Computed values

| compound | space group | system | theory | result |
|---|---|---|---|---|
| Li2Mg2S3 (lithium magnesium sulfide) | R-3m | gap: HSE06, wavelength: 589, thickness: 500 | an independent-particle absorption spectrum (r²SCAN, shifted to HSE06's gap) | theoretical absorption onset offset E_onset − Eg 0.27 eV; optical constant n at 589 nm 2.21; optical birefringence at 589 nm 0.004 |
| BaSr2Ti2O7 (barium strontium titanium oxide) | I4/mmm | - | DFT-r2SCAN | E_form -3.4 eV atom⁻¹ |
| Y-Al-Sn compound Y5AlSn2 | Cmcm | - | DFT-r2SCAN | E_form -0.7 eV atom⁻¹ |
| ordered Zr0.5Ti0.5Tc | Fm-3m | - | linear response in r²SCAN | λ 0.45 |
| SnClF | Pnma | - | r²SCAN+rVV10 | E_form -1.8 eV atom⁻¹ |
| CuZnGe (copper zinc germanide) | F-43m | - | DFT-r2SCAN | solar absorptance of a flat surface 29 %; plasmonic quality factor −ε1/ε2 at 633 nm 0.25; R(633 nm) 51 %; luminous transmittance in daylight (10 nm film) 30 %; polarization-dependent reflectance difference (633 nm) 0 points; ratio of the second-largest to the largest principal plasma energy 1 |
| Sr2HgWO6 (strontium mercury tungsten oxide) | C2/m | - | DFT-r2SCAN | theoretical Eg 2.0 eV |
| SrPt3Si (strontium platinum silicide) | P4mm | - | DFT-r2SCAN | mass density 12.42 g cm⁻³; energy relative to competing phases -49 meV atom⁻¹; total density of states (TDOS) at EF 0.18 per eV per atom |